Formula & Symmetry & Case & Theory & Remark & Result \\
\hline
LiYS$_2$ & R-3m, #166 & (11-20) surface plane, 7.7 Å slab & PBEsol & - & avg. NN distance r$_{NN}$ 2.483 Å; height difference between the highest and lowest nuclei in the film 5.903 Å; shortest interatomic distance 2.409 Å \\
Ga$_2$AlAs$_3$ & Imm2, #44 & (100) surface plane, 4.0 Å slab & HSE06@PBE & - & ionization potential (IP) 5.80 eV \\
ZrSe$_3$ (zirconium triselenide) & P2$_1$/m, #11 & sheet, 2 monolayers & PBE+D3(BJ) & - & avg. NN distance r$_{NN}$ 2.563 Å; out-of-plane distance between the outermost atoms 15.48 Å; mean spacing of neighbouring layers 9.267 Å \\
wurtzite tin monocarbide & P6$_3$mc, #186 & (11-20) surface plane, 7.1 Å thick hydrogen-passivated film & PBEsol & - & CBM depth below vacuum 2.20 eV \\
InAlPAs & Pm & neutral P vacancy (site 1 of 3), 24-atom cell, from the pure elements & r2SCAN & doubtful & formation enthalpy 3.68 eV \\
ZrNI & R-3m & sheet, 1 layer & PBE+D3(BJ) & - & ionization potential (IP) 5.08 eV \\
SrH$_2$ (strontium dihydride) & Fm-3m, #225 & (111) surface plane, 16.9 Å slab & PBE & - & calculated VBM–CBM gap 1.27 eV \\
ZrTaC$_2$ & P4/mmm, #123 & neutral tantalum vacancy defect, 32-atom simulation cell, with respect to the elemental phases & PET-OMat-S (machine-learned potential) & - & formation enthalpy 5.44 eV \\